First-principles data

PBE0 run on ZrSi₂O₆ (C222, No. 21), +4.5% biaxial strain in the (010) plane finished: calculated direct gap Eg,dir = 7.206 eV
HSE06 run on rubidium hexafluorostannate(IV) (Rb₂SnF₆) (P3̄m1, No. 164) finished: calculated direct gap Eg,dir = 7.521 eV
PBE0 run on GaYP2 (P3m1) finished: calculated direct gap Eg,dir = 2.243 eV
PBE run on In₇BP₆As₂ (Pm, No. 6) (remark: doubtful: the gap is so narrow that the bands may be crossed or inverted) finished: calculated direct gap Eg,dir = 0.051 eV